At the r2SCAN+rVV10 level, the etch step (*N)3Si(NH2) + HF(g) → (*N)2SiF(NH2) + *NH (HF breaking the Si-N back bond) on amorphous Si3N4 with 4.3 NH2 and 4.3 NH per nm² (at the Si that starts bonded to N at 1.72, N at 1.75, N at 1.77 and N at 1.77 Å, whose 1.77 Å bond breaks, 1.16 nm² cell) (remark: one patch of a glass that a learned potential made; one site of one small amorphous model; the surface is metastable, as it has a lower form) shows a HOMO level of the slab before the etch step (E_vac = 0) of -4.52 eV and a slab LUMO energy vs. vacuum before the reaction step of -0.78 eV.
According to r2SCAN+rVV10, HBr-covered Si(100), 3.4 molecules/nm² adsorbed on the clean p(2×2) buckled-dimer reconstruction (1.18 nm² slab cell) (remark: this method missed its lab check on level shifts) has a valence band maximum of the slab relative to vacuum of -5.85 eV and a conduction band minimum of the slab relative to vacuum of -4.46 eV.